First-principles data

r²SCAN run on Ni2MnMg2 in Immm finished: absorption cross section per unit volume of a small sphere in water from 400 to 700 nm = 18 μm²/μm³, absorption cross section per unit volume of a small sphere in water from 700 to 1350 nm = 5.3 μm²/μm³
r²SCAN run on ZnPd2Mg5 in Pbam finished: absorption cross section per unit volume of a small sphere in water from 400 to 700 nm = 19 μm²/μm³, absorption cross section per unit volume of a small sphere in water from 700 to 1350 nm = 2.7 μm²/μm³
r²SCAN run on InCuPtZr in F-43m finished: absorption cross section per unit volume of a small sphere in water from 400 to 700 nm = 13 μm²/μm³, absorption cross section per unit volume of a small sphere in water from 700 to 1350 nm = 3.4 μm²/μm³
r²SCAN run on Sc2PtZn3 in Fmmm finished: absorption cross section per unit volume of a small sphere in water from 400 to 700 nm = 22 μm²/μm³, absorption cross section per unit volume of a small sphere in water from 700 to 1350 nm = 5.5 μm²/μm³
r²SCAN run on Ru2MgSb2 in I4/mmm finished: absorption cross section per unit volume of a small sphere in water from 400 to 700 nm = 15 μm²/μm³, absorption cross section per unit volume of a small sphere in water from 700 to 1350 nm = 6.2 μm²/μm³
r²SCAN run on ReNb4 in R-3m finished: absorption cross section per unit volume of a small sphere in water from 400 to 700 nm = 11 μm²/μm³, absorption cross section per unit volume of a small sphere in water from 700 to 1350 nm = 3.9 μm²/μm³
r²SCAN run on IrBaAsF in P4/nmm finished: absorption cross section per unit volume of a small sphere in water from 400 to 700 nm = 12 μm²/μm³, absorption cross section per unit volume of a small sphere in water from 700 to 1350 nm = 7.8 μm²/μm³
r²SCAN run on Co2Mn3 in R-3m finished: absorption cross section per unit volume of a small sphere in water from 400 to 700 nm = 9.9 μm²/μm³, absorption cross section per unit volume of a small sphere in water from 700 to 1350 nm = 3.7 μm²/μm³